Calculated properties

Compound; System; Functional; Remark; Step-step repulsion strength A (energy per length A/w² at step spacing w) [meV Å]
NiSi2; open step along [11-2] on the (111) surface, fluorite structure, unreconstructed, one layer high; r²SCAN+rVV10 on rescaled PBEsol geometries; "not checked against measurements; not resolved from the numerical error"; 268